{"formula": "isolated system of one neutral scandium atom and one neutral gold atom", "case": "lowest electronic state found, relative to the separate atoms", "xc": "scalar-relativistic ωB97M-V", "remark": "not checked against measurements", "interaction energy (2.2 Å apart) [eV]": -1.460}
{"formula": "isolated system of one neutral magnesium atom and one neutral aluminum atom", "case": "lowest electronic state found, relative to the separate atoms", "xc": "scalar-relativistic LDA", "remark": "not checked against measurements", "interaction energy (0.1 Å apart) [eV]": 11585.7, "interaction energy (0.125 Å apart) [eV]": 8133.5, "interaction energy (0.15 Å apart) [eV]": 6007.3, "interaction energy (0.2 Å apart) [eV]": 3569.3, "interaction energy (0.25 Å apart) [eV]": 2255.2, "interaction energy (0.3 Å apart) [eV]": 1493.3}
{"formula": "isolated system of one neutral aluminum atom and one neutral krypton atom", "case": "lowest electronic state found, relative to the separate atoms", "xc": "scalar-relativistic LDA", "remark": "not checked against measurements", "interaction energy (0.2 Å apart) [eV]": 8874.4, "interaction energy (0.25 Å apart) [eV]": 5541.5, "interaction energy (0.3 Å apart) [eV]": 3609.5, "interaction energy (0.35 Å apart) [eV]": 2456.4, "interaction energy (0.4 Å apart) [eV]": 1745.0, "interaction energy (0.45 Å apart) [eV]": 1286.8}
{"formula": "an isolated pair of neutral Mn and Br atoms", "case": "lowest electronic state found, relative to the separate atoms", "xc": "scalar-relativistic CCSD(T)", "remark": "not checked against measurements", "interaction energy (0.9 Å apart) [eV]": 180.8, "interaction energy (1.1 Å apart) [eV]": 71.99, "interaction energy (1.2 Å apart) [eV]": 46.06, "interaction energy (1.3 Å apart) [eV]": 29.18, "interaction energy (1.4 Å apart) [eV]": 18.19, "interaction energy (1.5 Å apart) [eV]": 10.90}
{"formula": "isolated system of one neutral lithium atom and one neutral manganese atom", "case": "lowest electronic state found, relative to the separate atoms", "xc": "scalar-relativistic Hartree-Fock", "remark": "not checked against measurements", "interaction energy (0.7 Å apart) [eV]": 71.30, "interaction energy (0.8 Å apart) [eV]": 45.39, "interaction energy (0.9 Å apart) [eV]": 29.88, "interaction energy (1 Å apart) [eV]": 20.87, "interaction energy (1.1 Å apart) [eV]": 15.01, "interaction energy (1.2 Å apart) [eV]": 11.13}
{"formula": "isolated system of one neutral chromium atom and one neutral strontium atom", "case": "lowest electronic state found, relative to the separate atoms", "xc": "scalar-relativistic MP2", "remark": "not checked against measurements; less sure, as one determinant describes the pair poorly", "interaction energy (1.8 Å apart) [eV]": 4.552}
{"formula": "isolated system of one neutral chlorine atom and one neutral iodine atom", "case": "lowest electronic state found, relative to the separate atoms", "xc": "scalar-relativistic ωB97M-V", "remark": "not checked against measurements", "interaction energy (2 Å apart) [eV]": -1.039, "interaction energy (2.2 Å apart) [eV]": -2.238}
{"formula": "isolated system of one neutral krypton atom and one neutral tin atom", "case": "lowest electronic state found, relative to the separate atoms", "xc": "scalar-relativistic CCSD(T)", "remark": "not checked against measurements", "interaction energy (2.6 Å apart) [eV]": 0.555, "interaction energy (2.8 Å apart) [eV]": 0.212, "interaction energy (3 Å apart) [eV]": 0.051, "interaction energy (3.25 Å apart) [eV]": -0.028}
{"formula": "isolated system of two neutral vanadium atoms", "case": "lowest electronic state found, relative to the separate atoms", "xc": "scalar-relativistic CCSD(T)", "remark": "not checked against measurements", "interaction energy (0.25 Å apart) [eV]": 6187.2, "interaction energy (0.3 Å apart) [eV]": 3981.8, "interaction energy (0.35 Å apart) [eV]": 2661.1, "interaction energy (0.4 Å apart) [eV]": 1853.9, "interaction energy (0.45 Å apart) [eV]": 1343.4, "interaction energy (0.5 Å apart) [eV]": 1001.5}
{"formula": "isolated system of two neutral mercury atoms", "case": "lowest electronic state found, relative to the separate atoms", "xc": "scalar-relativistic r²SCAN", "remark": "not checked against measurements", "interaction energy (1 Å apart) [eV]": 396.7, "interaction energy (1.1 Å apart) [eV]": 257.4, "interaction energy (1.2 Å apart) [eV]": 168.4, "interaction energy (1.3 Å apart) [eV]": 111.9, "interaction energy (1.4 Å apart) [eV]": 75.19, "interaction energy (1.5 Å apart) [eV]": 50.10}
{"formula": "isolated system of one neutral iron atom and one neutral selenium atom", "case": "lowest electronic state found, relative to the separate atoms", "xc": "scalar-relativistic ωB97M-V", "remark": "not checked against measurements", "interaction energy (0.25 Å apart) [eV]": 9200.4, "interaction energy (0.3 Å apart) [eV]": 6025.5, "interaction energy (0.35 Å apart) [eV]": 4100.4, "interaction energy (0.4 Å apart) [eV]": 2772.5, "interaction energy (0.45 Å apart) [eV]": 1938.1, "interaction energy (0.5 Å apart) [eV]": 1402.2}
{"formula": "isolated system of one neutral molybdenum atom and one neutral lead atom", "case": "lowest electronic state found, relative to the separate atoms", "xc": "scalar-relativistic Hartree-Fock", "remark": "not checked against measurements", "interaction energy (0.9 Å apart) [eV]": 469.1, "interaction energy (1 Å apart) [eV]": 298.7}
{"formula": "isolated system of one neutral zinc atom and one neutral silver atom", "case": "lowest electronic state found, relative to the separate atoms", "xc": "scalar-relativistic r²SCAN", "remark": "not checked against measurements", "interaction energy (2.2 Å apart) [eV]": -0.357, "interaction energy (2.4 Å apart) [eV]": -0.628}
{"formula": "isolated system of one neutral vanadium atom and one neutral lanthanum atom", "case": "lowest electronic state found, relative to the separate atoms", "xc": "scalar-relativistic PBE0", "remark": "not checked against measurements", "interaction energy (0.7 Å apart) [eV]": 624.0, "interaction energy (0.8 Å apart) [eV]": 388.7, "interaction energy (0.9 Å apart) [eV]": 243.5, "interaction energy (1 Å apart) [eV]": 150.4, "interaction energy (1.1 Å apart) [eV]": 95.28, "interaction energy (1.2 Å apart) [eV]": 61.10}
{"formula": "isolated system of one neutral nitrogen atom and one neutral sulfur atom", "case": "lowest electronic state found, relative to the separate atoms", "xc": "scalar-relativistic MP2", "remark": "not checked against measurements", "interaction energy (0.8 Å apart) [eV]": 66.94, "interaction energy (0.9 Å apart) [eV]": 34.82, "interaction energy (1 Å apart) [eV]": 15.96, "interaction energy (1.1 Å apart) [eV]": 5.263, "interaction energy (1.2 Å apart) [eV]": -0.546, "interaction energy (1.3 Å apart) [eV]": -3.449}
{"formula": "isolated system of one neutral potassium atom and one neutral scandium atom", "case": "lowest electronic state found, relative to the separate atoms", "xc": "scalar-relativistic ωB97M-V", "remark": "not checked against measurements", "interaction energy (1.8 Å apart) [eV]": 5.671, "interaction energy (2 Å apart) [eV]": 2.977, "interaction energy (2.2 Å apart) [eV]": 1.664, "interaction energy (2.4 Å apart) [eV]": 0.976, "interaction energy (2.6 Å apart) [eV]": 0.577, "interaction energy (2.8 Å apart) [eV]": 0.342}
{"formula": "an isolated pair of neutral Mn and Co atoms", "case": "lowest electronic state found, relative to the separate atoms", "xc": "scalar-relativistic r²SCAN", "remark": "not checked against measurements; r2SCAN's free Co atom has a configuration that isn't the lowest in CCSD(T)", "interaction energy (0.8 Å apart) [eV]": 174.2, "interaction energy (0.9 Å apart) [eV]": 101.4, "interaction energy (1 Å apart) [eV]": 58.45, "interaction energy (1.1 Å apart) [eV]": 33.20, "interaction energy (1.2 Å apart) [eV]": 18.91, "interaction energy (1.3 Å apart) [eV]": 11.06}
{"formula": "isolated system of one neutral argon atom and one neutral tin atom", "case": "lowest electronic state found, relative to the separate atoms", "xc": "scalar-relativistic CCSD(T)", "remark": "not checked against measurements", "interaction energy (1.2 Å apart) [eV]": 72.25, "interaction energy (1.3 Å apart) [eV]": 50.12, "interaction energy (1.4 Å apart) [eV]": 34.63, "interaction energy (1.5 Å apart) [eV]": 23.85, "interaction energy (1.6 Å apart) [eV]": 16.41, "interaction energy (1.8 Å apart) [eV]": 7.790}
{"formula": "isolated system of one neutral cesium atom and one neutral lead atom", "case": "lowest electronic state found, relative to the separate atoms", "xc": "scalar-relativistic PBE0", "remark": "not checked against measurements", "interaction energy (0.9 Å apart) [eV]": 615.4, "interaction energy (1 Å apart) [eV]": 393.6, "interaction energy (1.1 Å apart) [eV]": 256.6}
{"formula": "isolated system of one neutral yttrium atom and one neutral hafnium atom", "case": "lowest electronic state found, relative to the separate atoms", "xc": "scalar-relativistic PBE0", "remark": "not checked against measurements; lacks spin-orbit coupling, which matters here", "interaction energy (1.8 Å apart) [eV]": 5.070, "interaction energy (2 Å apart) [eV]": 0.822, "interaction energy (2.2 Å apart) [eV]": -0.794, "interaction energy (2.4 Å apart) [eV]": -1.293}
{"formula": "an isolated pair of neutral Mo and Os atoms", "case": "lowest electronic state found, relative to the separate atoms", "xc": "scalar-relativistic Hartree-Fock", "remark": "not checked against measurements; lacks spin-orbit coupling, which matters here", "interaction energy (1.1 Å apart) [eV]": 140.1, "interaction energy (1.2 Å apart) [eV]": 85.85, "interaction energy (1.3 Å apart) [eV]": 52.26, "interaction energy (1.4 Å apart) [eV]": 31.92, "interaction energy (1.5 Å apart) [eV]": 19.73, "interaction energy (1.6 Å apart) [eV]": 12.44}
{"formula": "isolated system of one neutral calcium atom and one neutral copper atom", "case": "lowest electronic state found, relative to the separate atoms", "xc": "scalar-relativistic CCSD(T)", "remark": "not checked against measurements", "interaction energy (1.2 Å apart) [eV]": 30.30, "interaction energy (1.3 Å apart) [eV]": 19.50, "interaction energy (1.4 Å apart) [eV]": 12.66, "interaction energy (1.5 Å apart) [eV]": 8.252, "interaction energy (1.6 Å apart) [eV]": 5.394, "interaction energy (1.8 Å apart) [eV]": 2.128}
{"formula": "isolated system of one neutral chromium atom and one neutral zinc atom", "case": "lowest electronic state found, relative to the separate atoms", "xc": "scalar-relativistic CCSD(T)", "remark": "not checked against measurements; less sure, as one determinant describes the pair poorly", "interaction energy (1.2 Å apart) [eV]": 38.21}
{"formula": "isolated system of one neutral boron atom and one neutral sodium atom", "case": "lowest electronic state found, relative to the separate atoms", "xc": "scalar-relativistic r²SCAN", "remark": "not checked against measurements", "interaction energy (2 Å apart) [eV]": -0.411, "interaction energy (2.2 Å apart) [eV]": -0.915}
{"formula": "isolated system of one neutral yttrium atom and one neutral rhenium atom", "case": "lowest electronic state found, relative to the separate atoms", "xc": "scalar-relativistic MP2", "remark": "not checked against measurements; lacks spin-orbit coupling, which matters here", "interaction energy (1.1 Å apart) [eV]": 136.2, "interaction energy (1.2 Å apart) [eV]": 83.25, "interaction energy (1.3 Å apart) [eV]": 50.12, "interaction energy (1.4 Å apart) [eV]": 29.17, "interaction energy (2.2 Å apart) [eV]": -1.955}
{"formula": "isolated system of one neutral magnesium atom and one neutral cadmium atom", "case": "lowest electronic state found, relative to the separate atoms", "xc": "scalar-relativistic ωB97M-V", "remark": "not checked against measurements", "interaction energy (1.1 Å apart) [eV]": 67.00, "interaction energy (1.2 Å apart) [eV]": 44.11, "interaction energy (1.3 Å apart) [eV]": 29.87, "interaction energy (1.4 Å apart) [eV]": 20.82, "interaction energy (1.5 Å apart) [eV]": 14.89, "interaction energy (1.6 Å apart) [eV]": 10.79}
{"formula": "isolated system of one neutral beryllium atom and one neutral tungsten atom", "case": "lowest electronic state found, relative to the separate atoms", "xc": "scalar-relativistic r²SCAN", "remark": "not checked against measurements", "interaction energy (0.15 Å apart) [eV]": 8738.7, "interaction energy (0.2 Å apart) [eV]": 4815.7, "interaction energy (0.25 Å apart) [eV]": 2922.5, "interaction energy (0.3 Å apart) [eV]": 1906.6, "interaction energy (0.35 Å apart) [eV]": 1299.5, "interaction energy (0.4 Å apart) [eV]": 908.8}
{"formula": "isolated system of two neutral krypton atoms", "case": "lowest electronic state found, relative to the separate atoms", "xc": "scalar-relativistic ωB97M-V", "remark": "the same calculation in r2SCAN missed its lab check on noble gases' repulsion below 80 eV", "interaction energy (2.2 Å apart) [eV]": 4.676, "interaction energy (2.4 Å apart) [eV]": 2.478, "interaction energy (2.6 Å apart) [eV]": 1.274, "interaction energy (2.8 Å apart) [eV]": 0.629, "interaction energy (3 Å apart) [eV]": 0.293, "interaction energy (3.25 Å apart) [eV]": 0.097}
{"formula": "an isolated pair of neutral Ti and As atoms", "case": "lowest electronic state found, relative to the separate atoms", "xc": "scalar-relativistic CCSD(T)", "remark": "not checked against measurements", "interaction energy (1.3 Å apart) [eV]": 28.88, "interaction energy (1.4 Å apart) [eV]": 18.26, "interaction energy (1.5 Å apart) [eV]": 11.31, "interaction energy (1.8 Å apart) [eV]": 0.747}
{"formula": "an isolated pair of neutral Se and Ag atoms", "case": "lowest electronic state found, relative to the separate atoms", "xc": "scalar-relativistic Hartree-Fock", "remark": "not checked against measurements", "interaction energy (0.7 Å apart) [eV]": 767.5, "interaction energy (0.8 Å apart) [eV]": 475.6, "interaction energy (0.9 Å apart) [eV]": 295.6, "interaction energy (1 Å apart) [eV]": 181.7, "interaction energy (1.1 Å apart) [eV]": 112.7, "interaction energy (1.2 Å apart) [eV]": 71.21}
{"formula": "isolated system of one neutral beryllium atom and one neutral mercury atom", "case": "lowest electronic state found, relative to the separate atoms", "xc": "scalar-relativistic r²SCAN", "remark": "not checked against measurements", "interaction energy (1 Å apart) [eV]": 47.39, "interaction energy (1.1 Å apart) [eV]": 31.06, "interaction energy (1.2 Å apart) [eV]": 20.70, "interaction energy (1.3 Å apart) [eV]": 13.94, "interaction energy (1.4 Å apart) [eV]": 9.440, "interaction energy (1.5 Å apart) [eV]": 6.419}
{"formula": "isolated system of one neutral argon atom and one neutral technetium atom", "case": "lowest electronic state found, relative to the separate atoms", "xc": "scalar-relativistic CCSD(T)", "remark": "not checked against measurements", "interaction energy (0.7 Å apart) [eV]": 497.2, "interaction energy (0.8 Å apart) [eV]": 308.2, "interaction energy (0.9 Å apart) [eV]": 189.3, "interaction energy (1 Å apart) [eV]": 120.0, "interaction energy (1.1 Å apart) [eV]": 78.24, "interaction energy (1.2 Å apart) [eV]": 52.52}